r²SCAN gives AlAs2GaIn2P2 (Cmm2) an energy of mixing from AlIn2GaAs4 and AlIn2GaP4 in the P-42m structure of 6.600 meV/atom. MS2 gives AlIn2GaAsP3 (Cm) (remark: doubtful: it includes the strain energy of another functional's geometry) an energy of mixing from AlIn2GaAs4 and AlIn2GaP4 in the P-42m structure of 4.914 meV/atom.